compound; symmetry; functional; result
lithium silver titanium fluoride (LiAgTiF6); P-31c, no. 163; r2SCAN; "occupation n_4d per Ag atom 9.9; occupied Ag 4d band center relative to the valence band maximum -0.57 eV; occupation n_3d per Ti atom 1.7; occupied Ti 3d band center relative to the valence band maximum -5.45 eV; occupation n_2p per F atom 5.6; occupied F 2p band center relative to the valence band maximum -4.29 eV"
LiTeI4; Cccm, no. 66; r2SCAN+rVV10; "average net Bader charge per Li atom 0.91 e; average net Bader charge per Te atom 0.60 e; average net Bader charge per I atom -0.38 e"
strontium calcium mercury arsenide (SrCaHgAs2); Cmc2_1, no. 36; r2SCAN+rVV10 shifted to the HSE06 gap; "RI (long-wavelength limit) 3.30; optical dielectric constant 10.9; n at 589 nm 3.86; long-wavelength refractive-index anisotropy 0.063; birefringence at 589 nm 0.131; threshold energy for direct absorption of 1 per micrometer 0.98 eV"
Ba3SiI2; Fddd; r2SCAN+rVV10 shifted to the HSE06 gap; "calculated absorption onset relative to the band gap 0.14 eV; threshold energy for direct absorption of 10 per micrometer 1.23 eV; α at 589 nm (direct transitions only) 19 per μm; limiting efficiency of a 0.5-micrometre-thick solar cell based on the direct absorption spectrum 17.0 %"
strontium zirconium fluoride (SrZr2F11); Ibam, no. 72; r2SCAN; "Zr quadrupolar coupling magnitude 37.4 MHz; highest Zr NQR frequency 10.0 MHz"
strontium palladium molybdenum oxide (Sr2PdMoO6); C2/m, no. 12; r2SCAN; second-order elastic constant C46 3.1 GPa
yttrium zinc telluride (Y5Zn2Te2); Cmcm, no. 63; r2SCAN+rVV10; volume 25.8 Å³/atom
NaGeWO5; C2/c, no. 15; r2SCAN+U; "electric field gradient V_zz at Na 1.26 ×10²¹ V/m²; quadrupole asymmetry parameter for sodium 0.03; Na quadrupolar coupling magnitude 3.16 MHz; highest Na NQR frequency 1.58 MHz; electric field gradient V_zz at Ge 2.16 ×10²¹ V/m²; quadrupole asymmetry parameter for germanium 0.33"